Calculated properties

With r2SCAN+rVV10, we obtain for cesium calcium iodide (Cs₄Ca₃I₁₀) (I4/mmm) a calculated least direct gap of 4.36 eV.
Calculations on La3Ir3O11 (Pn-3) with r2SCAN (remark: the magnetic order is undecided) yield a largest atomic moment of 0.48 μB, a magnetisation of 0.00 T, a size of the spin polarisation at Fermi level of 0.00 % and a lead of parallel spins over the best other order of -17 meV per magnetic atom.